With PET-MAD-S 1.6 (machine-learned potential), we obtain for CdZn3S2Te2 (space group Cmm2) (P2 order) a relative energy E_rel (reference: Cmm2 ordering) of -0.436 meV/atom.